r2SCAN meta-GGA gives Zr5Sn3N [P63/mcm] a Zr 4d orbital occupancy per atom of 3.0, a normalized first moment of the occupied Zr 4d projected density of states about E$_F$ of -2.11 eV, a Sn 5s orbital occupancy per atom of 1.3, a normalized first moment of the occupied Sn 5s projected density of states about E$_F$ of -7.97 eV, a Sn 5p orbital occupancy per atom of 3.0 and a normalized first moment of the occupied Sn 5p projected density of states about E$_F$ of -2.74 eV. r2SCAN meta-GGA gives La$_6$CO$_3$N$_2$ [C2/m] a volume of 18 Å³/atom. HSE06 hybrid DFT gives Pa(BH$_4$)$_3$ [Fm$\bar{3}$c] a calculated band gap E$_g$ of 1.0 eV. r2SCAN meta-GGA predicts that Na$_3$Mn$_2$ZrSe$_6$ [C2/m] has a Bader volume averaged over Na sites of 9.5 Å³, a Bader volume averaged over Mn sites of 12.1 Å³, a Bader volume averaged over Zr sites of 13.4 Å³ and a Bader volume averaged over Se sites of 34.0 Å³.